Compound & Method & Remark & Result \\
\hline
film of Ta(100) [Im$\bar{3}$m] on LaMg$_3$(100) [Fm$\bar{3}$m] & r2SCAN+rVV10 & - & work of separation 2.70 J/m²; shortest distance across 2.93 Å; contact potential 0.466 eV \\
film of AgAlS$_2$(110) [I$\bar{4}$2d] on BaMg$_2$As$_2$(0001) [P$\bar{3}$m1] & r2SCAN+rVV10 & - & work of separation 0.901 J/m²; shortest distance across 2.39 Å; interface dipole 1.52 eV \\
Fm-3m BaO(100) on R-3m Al4C3(0001) & r2SCAN+rVV10 & - & work of separation 0.966 J/m²; shortest distance across 1.91 Å; interface dipole -2.07 eV \\
film of ZrIr$_3$(100) [Pm$\bar{3}$m] on PdAs$_2$(100) [Pa$\bar{3}$] & r2SCAN+rVV10 & - & work of separation 3.20 J/m²; shortest distance across 2.42 Å; contact potential -0.408 eV \\
P63/mmc InSe(0001) on P-31m InSiTe3(0001) & r2SCAN+rVV10 & - & work of separation 0.266 J/m²; shortest distance across 3.95 Å; interface dipole 0.0850 eV \\
Immm Nb3B4(001) on Fm-3m Al(110), fit 4 & r2SCAN+rVV10 & - & work of separation 3.66 J/m²; shortest distance across 2.41 Å; contact potential 0.144 eV \\
C2/c Li3TaO4(001) on F-43m InP(110), fit 2 & r2SCAN+rVV10 & - & work of separation 0.544 J/m²; shortest distance across 2.12 Å; interface dipole -0.371 eV \\
I41/a SrZnF4(001) on P31c Si3N4(10-10) & r2SCAN+rVV10 & - & work of separation 2.49 J/m²; shortest distance across 1.62 Å; interface dipole -1.65 eV \\
film of Cu$_3$Al(100) [Pmmn] on LiPd(10$\bar{1}$0) [P$\bar{6}$m2] & r2SCAN+rVV10 & - & work of separation 3.33 J/m²; shortest distance across 2.43 Å; contact potential 0.405 eV \\
film of Sn(100) [I4$_1$/amd] on ZrTe$_3$(001) [P2$_1$/m] & r2SCAN+rVV10 & - & work of separation 0.562 J/m²; shortest distance across 3.21 Å; contact potential -0.722 eV \\
P42/mnm MgF2(101) on Pmc21 InGaN2(110) [wurtzite (10-10)] & r2SCAN+rVV10 & - & work of separation 0.665 J/m²; shortest distance across 2.04 Å; interface dipole 0.168 eV \\
Fm-3m Cu(100) on I-42d MgSiAs2(001) & r2SCAN+rVV10 & this method failed a lab check: work of separation & work of separation 2.12 J/m² \\
film of Zr$_3$GeO$_8$(103) [I$\bar{4}$2m] on AlInP$_2$(100) [P$\bar{4}$m2] [zincblende (110)] & r2SCAN+rVV10 & - & work of separation 1.30 J/m²; shortest distance across 1.61 Å; interface dipole -0.142 eV \\
film of SrBiO$_3$(10$\bar{1}$) [P2$_1$/c] on SrCl$_2$(110) [Fm$\bar{3}$m] & r2SCAN+rVV10 & - & work of separation 0.729 J/m²; shortest distance across 2.39 Å; interface dipole 0.0703 eV \\
film of LaSn$_3$(110) [Pm$\bar{3}$m] on HfO$_2$(100) [Pca2$_1$] & r2SCAN+rVV10 & this method failed a lab check: work of separation & work of separation 0.947 J/m² \\
film of Sr$_2$GeSe$_4$(010) [Ama2] on CuGaS$_2$(110) [I$\bar{4}$2d], lattice match 2 & r2SCAN+rVV10 & - & work of separation 0.666 J/m²; shortest distance across 2.47 Å; interface dipole -1.52 eV \\